Calculated properties

According to r2SCAN, Sc6TaNbO2 (Fm-3m) has a density of states within about 0.4 eV of the Fermi level of 1.079 states/eV per atom, a highest zone-centre vibration of the computed cell of 407.3 cm⁻¹ and an energy of mixing from Sc3NbO and Sc3TaO in the Pm-3m structure of -0.060 meV/atom.
At the r2SCAN level, monoclinic In2Ga4AsP3BiSb (C2) shows a density of states within about 0.4 eV of the Fermi level of 0.053 states/eV per atom, a highest zone-centre vibration of the computed cell of 328.5 cm⁻¹ and an energy of mixing from In2Ga4AsP3Sb2 and In2Ga4AsP3Bi2 in the C2 structure of 1.861 meV/atom.
At the PBEsol level, RhPt5 (P2/m) shows a density of states within about 0.4 eV of the Fermi level of 1.547 states/eV per atom.
According to LDA, monoclinic BaCu2Al (C2/m) (remark: doubtful: the k-mesh, or the interpolation on it, may be too coarse) has a density of states within about 0.4 eV of the Fermi level of 0.623 states/eV per atom.
According to PBEsol, tetragonal Mg2La4TlGaN2 (I4/mmm) has a density of states within about 0.4 eV of the Fermi level of 0.497 states/eV per atom, a shear modulus (Hill average) of 45.29 GPa, a Young's modulus (Hill average) of 112.9 GPa, a highest zone-centre vibration of the computed cell of 392.8 cm⁻¹, a Poisson's ratio (Hill average) of 0.247 and a longitudinal speed of sound in a polycrystal of 4.500 km/s.
At the r2SCAN+SOC level, monoclinic Sc4HfTiIr6 (C2/m) shows a density of states within about 0.4 eV of the Fermi level of 0.446 states/eV per atom.
According to PBEsol+D3(BJ), InSn (Fddd) has a density of states within about 0.4 eV of the Fermi level of 0.500 states/eV per atom.
At the HSE06 level, tetragonal Mn4Ru2Al3Ga3 (I4/mmm) (remark: doubtful: it relaxed to a cell whose proportions differ from the given one's by over 8%) shows a density of states within about 0.4 eV of the Fermi level of 0.289 states/eV per atom, a spin polarisation near the Fermi level of -44.81 % and a largest spin moment on one atom of 4.029 μB.
At the rev-vdW-DF2 level, Ca2HfZrSb3P (Pm) shows a density of states within about 0.4 eV of the Fermi level of 0.267 states/eV per atom and an energy of mixing from Ca2HfZrSb4 and Ca2HfZrP4 in the P2/m structure of 35.30 meV/atom.
According to optB88-vdW, tetragonal Hf4RhZn (P4/mmm) has a density of states within about 0.4 eV of the Fermi level of 0.660 states/eV per atom.
At the mBEEF level, tetragonal Sr2Ir2AlSi (P4mm) shows a density of states within about 0.4 eV of the Fermi level of 0.468 states/eV per atom.
At the BLYP level, tetragonal Ta2ZrC3 (P4/nmm) shows a density of states within about 0.4 eV of the Fermi level of 0.304 states/eV per atom.
At the r2SCAN level, tetragonal tungsten diselenide (P4_2/mnm) shows a density of states within about 0.4 eV of the Fermi level of 0.611 states/eV per atom and a highest zone-centre vibration of the computed cell of 292.7 cm⁻¹.
At the AM05 level, trigonal Pt9Al2Ga (P-3m1) shows a density of states within about 0.4 eV of the Fermi level of 0.581 states/eV per atom.
According to r2SCAN, Nb2CrMn3 (P4/mmm) has a density of states within about 0.4 eV of the Fermi level of 0.935 states/eV per atom and a highest zone-centre vibration of the computed cell of 308.3 cm⁻¹.
According to LDA (VWN), tetragonal Fe3N2 (I4/mmm) (remark: not the ground state) has a density of states within about 0.4 eV of the Fermi level of 1.257 states/eV per atom and a largest spin moment on one atom of 2.274 μB.
According to r2SCAN, tetragonal Ti3Mn2Fe (P4/mmm) (remark: doubtful) has a density of states within about 0.4 eV of the Fermi level of 0.846 states/eV per atom, a spin polarisation near the Fermi level of -49.22 % and a largest spin moment on one atom of 2.166 μB.
According to mBEEF, orthorhombic Al5In3 (Amm2) has a density of states within about 0.4 eV of the Fermi level of 0.412 states/eV per atom.
At the PBEsol level, tetragonal MnNi2SnN (P4/mmm) shows a density of states within about 0.4 eV of the Fermi level of 0.520 states/eV per atom, a spin polarisation near the Fermi level of 32.09 %, a highest zone-centre vibration of the computed cell of 638.1 cm⁻¹ and a largest spin moment on one atom of 2.074 μB.
At the TM level, cubic titanium disulfide (Pa-3) shows a density of states within about 0.4 eV of the Fermi level of 0.624 states/eV per atom.
At the r2SCAN+rVV10 level, monoclinic YScSeS (Cm) shows a density of states within about 0.4 eV of the Fermi level of 0.297 states/eV per atom and an energy of mixing from Sc2SeS and Y2SeS in the R3m structure of 18.11 meV/atom.
At the LAK level, monoclinic Y3LuGa4 (Cm) shows a density of states within about 0.4 eV of the Fermi level of 0.643 states/eV per atom.
According to vdW-DF-C09, monoclinic Ta4P4Te3Se (C2) has a density of states within about 0.4 eV of the Fermi level of 0.429 states/eV per atom.
According to r2SCAN+SOC, tetragonal Hf3ScTi4As4 (I4mm) has a density of states within about 0.4 eV of the Fermi level of 0.523 states/eV per atom.
At the r2SCAN level, monoclinic IrRhPt10 (C2/m) (under biaxial strain of +4.5% in the (001) plane, other dimensions fixed) shows a density of states within about 0.4 eV of the Fermi level of 1.615 states/eV per atom, an energy relative to the unstrained cell of 97.60 meV/atom and a mean in-plane stress, positive in tension of 20.28 GPa.
According to LDA, trigonal Ti3Ta3Al2C4 (P3m1) has a density of states within about 0.4 eV of the Fermi level of 0.316 states/eV per atom.
According to PBEsol, Nb5Mo3C4 (Cm) has a density of states within about 0.4 eV of the Fermi level of 0.432 states/eV per atom, a shear modulus (Hill average) of 137.2 GPa, a Young's modulus (Hill average) of 347.8 GPa, a highest zone-centre vibration of the computed cell of 675.4 cm⁻¹, an energy of mixing from Mo2C and Nb2C in the P-3m1 structure of -29.20 meV/atom and a Poisson's ratio (Hill average) of 0.267.
According to r2SCAN, monoclinic Zr3WSSe7 (Pm) has a density of states within about 0.4 eV of the Fermi level of 0.356 states/eV per atom.
At the LDA level, monoclinic Ca4TeSI2 (P2/m) shows a density of states within about 0.4 eV of the Fermi level of 0.443 states/eV per atom.
At the r2SCAN+D3(BJ)-ATM level, monoclinic SrCaY2Au4Zn4 (C2/m) (biaxial ε_∥ = +2.4%, (001) plane) (remark: doubtful: the average over energy may be far from the value at the Fermi level itself, and can even change the other way) shows a density of states within about 0.4 eV of the Fermi level of 0.581 states/eV per atom.
According to EV93, trigonal Re4S5Se3 (P3m1) (same cell size and shape as W4S5Se3) has a density of states within about 0.4 eV of the Fermi level of 0.823 states/eV per atom, a spin polarisation near the Fermi level of 29.06 % and a largest spin moment on one atom of 0.704 μB.
According to AM05, orthorhombic HfZr3V4Sn4 (Amm2) has a density of states within about 0.4 eV of the Fermi level of 0.748 states/eV per atom.